Task: estimate the PBEsol result for a (0001)-cut slab of Co$_3$Pd (ca. 8 Å thick).
Answer: density of states within about 0.2 eV of the Fermi energy 0.743 states/eV per atom, spin polarization around the Fermi energy -61.51 % and maximum local spin moment 1.844 μB

Q: What does HSE06 give for a (010)-oriented surface of monoclinic Ba$_2$Ir$_2$BGe$_2$ in C2/m (film 10.7 angstroms in thickness)?
A: The density of states within about 0.2 eV of the Fermi energy is 0.332 states/eV per atom.

Q: What does HSE06 give for a (110)-oriented surface of cubic MgYAuCu in F$\bar{4}$3m (film 9.5 angstroms in thickness)?
A: The density of states within about 0.2 eV of the Fermi energy is 0.616 states/eV per atom.

Q: What does r²SCAN give for a (10$\bar{1}$0)-oriented surface of trigonal U$_4$ReOsAl$_6$ in P$\bar{3}$m1 (film 13.6 angstroms in thickness)?
A: The density of states within about 0.2 eV of the Fermi energy is 0.930 states/eV per atom, the spin polarization around the Fermi energy is 12.65 % and the maximum local spin moment is 1.891 μB.

Q: What does r²SCAN give for a (100)-oriented surface of orthorhombic La$_3$AlO in Cmcm (film 3.8 angstroms in thickness)?
A: The density of states within about 0.2 eV of the Fermi energy is 1.420 states/eV per atom.

Q: What does PBEsol give for a (0001)-oriented surface of rhombohedral Pt$_3$AuSb$_8$ in R$\bar{3}$ (film 11.3 angstroms in thickness)?
A: The density of states within about 0.2 eV of the Fermi energy is 0.459 states/eV per atom.

Task: estimate the r2SCAN-L result for trigonal Fr$_2$BiF$_6$ in P$\bar{3}$m1 (remark: doubtful: the average over energy may be far from the value at the Fermi level itself, and can even change the other way).
Answer: density of states within about 0.2 eV of the Fermi energy 0.584 states/eV per atom

Q: What does HSE12 give for a (100)-oriented surface of tetragonal Ba$_2$Au$_5$Ga in I4mm (film 9.8 angstroms in thickness)?
A: The density of states within about 0.2 eV of the Fermi energy is 0.257 states/eV per atom.

Task: estimate the r²SCAN result for the (100) surface of BaPd2GaSb in P4/nmm (4.6 Å film).
Answer: density of states within about 0.2 eV of the Fermi energy 0.531 states/eV per atom

Q: What does optPBE-vdW give for a nanosheet of monoclinic MoReS$_3$Se in Cm (2-layer)?
A: The density of states within about 0.2 eV of the Fermi energy is 0.515 states/eV per atom.

Q: What does HISS give for a (001)-cut slab of YFe$_4$Sn$_6$ (about 9 Å thick, orientation given in the ordered crystal's axes, with lead in place of the outermost tin)?
A: The density of states within about 0.2 eV of the Fermi energy is 0.264 states/eV per atom, the spin polarization around the Fermi energy is 3.83 % and the maximum local spin moment is 2.979 μB.

Q: What does r2SCAN+D3(BJ) give for the (100) surface of Hf5C4N in C2/m (4.7 Å film)?
A: The density of states within about 0.2 eV of the Fermi energy is 0.830 states/eV per atom.

Task: estimate the PBEsol result for trigonal La$_2$Pd$_6$In in P$\bar{3}$m1 (remark: doubtful).
Answer: density of states within about 0.2 eV of the Fermi energy 0.319 states/eV per atom

Q: What does HSE06 give for a (100)-oriented surface of tetragonal Ba$_5$Sr$_4$ in I4/mmm (film 21.5 angstroms in thickness)?
A: The density of states within about 0.2 eV of the Fermi energy is 1.158 states/eV per atom.

Q: What does PBEsol give for HfTi4N4 in I4/m?
A: The density of states within about 0.2 eV of the Fermi energy is 0.473 states/eV per atom, the G$_{VRH}$ is 146.6 GPa, the Hill-averaged Young's modulus is 367.5 GPa, the C11 is 478.1 GPa, the C12 is 123.2 GPa and the C13 is 142.9 GPa.

Task: estimate the r²SCAN result for a (11$\bar{2}$0)-oriented surface of trigonal MgLaNi$_2$P$_2$ in P$\bar{3}$m1 (film 4.0 angstroms in thickness).
Answer: density of states within about 0.2 eV of the Fermi energy 0.514 states/eV per atom

Task: estimate the r²SCAN result for hexagonal VPd$_3$ in P6$_3$/mmc.
Answer: density of states within about 0.2 eV of the Fermi energy 0.684 states/eV per atom, spin polarization around the Fermi energy 62.68 % and maximum local spin moment 1.405 μB

Task: estimate the PBEsol result for the (110) surface of Ta2MoGa in P4/mmm (4.7 Å film).
Answer: density of states within about 0.2 eV of the Fermi energy 0.820 states/eV per atom

Task: estimate the PBEsol result for a (100)-oriented surface of tetragonal Ti$_2$TaNi$_2$Al$_5$ in P4/mbm (film 8.6 angstroms in thickness).
Answer: density of states within about 0.2 eV of the Fermi energy 0.510 states/eV per atom

Task: estimate the HSE12s result for a (100)-cut slab of Fe$_2$CoPdNi$_2$ (approximately 11 Å thick, indexed in the unit cell of the ordered structure).
Answer: density of states within about 0.2 eV of the Fermi energy 0.307 states/eV per atom, spin polarization around the Fermi energy -21.91 % and maximum local spin moment 3.514 μB

Q: What does PBEsol give for a (10$\bar{1}$1)-oriented surface of trigonal CoNi in P$\bar{3}$m1 (film 4.1 angstroms in thickness)?
A: The density of states within about 0.2 eV of the Fermi energy is 1.508 states/eV per atom, the spin polarization around the Fermi energy is -78.05 % and the maximum local spin moment is 1.838 μB.

Q: What does BEEF-vdW give for a (100)-oriented surface of tetragonal Ti$_2$MoGa$_2$ in P4/mbm (film 13.5 angstroms in thickness)?
A: The density of states within about 0.2 eV of the Fermi energy is 0.922 states/eV per atom.

Q: What does r²SCAN give for a (101)-oriented surface of tetragonal Ti$_3$FeIr$_2$ in P4/mmm (film 11.2 angstroms in thickness)?
A: The density of states within about 0.2 eV of the Fermi energy is 0.654 states/eV per atom.

Task: estimate the BEEF-vdW result for a (001)-oriented surface of orthorhombic SrCaInN in Cmcm (film 9.9 angstroms in thickness).
Answer: density of states within about 0.2 eV of the Fermi energy 0.504 states/eV per atom